Simulation summary

AM05 gives a zinc substitutional in face-centered cubic platinum (1 of 27 replaced) a density of states within about 0.4 eV of the Fermi level of 1.371 states/eV per atom.
revTPSS predicts that Hf3TiC4 (Cmmm) has a density of states within about 0.4 eV of the Fermi level of 0.156 states/eV per atom.
PBE predicts that YC₆ (P6₃/mmc) has a density of states within about 0.4 eV of the Fermi level of 0.220 states/eV per atom.
PBEsol gives strontium copper tungstate (I4/m) (remark: doubtful) a density of states within about 0.4 eV of the Fermi level of 0.173 states/eV per atom and a spin polarisation near the Fermi level of -18.73 %.